We ran PBEsol on HSE06 geometries on the B-Si pair (B_{Si}–Si_{i}) in diamond cubic Si (No. 227) (charge 0, spin 1/2, about Cs symmetry, nucleus: Si with 4 Si at 2.33 to 2.36 Å, 3.25 Å from the atom with the most spin) (remark: this charge is never the stable one) and found that its local spin population from Voronoi analysis is 0.113 electrons.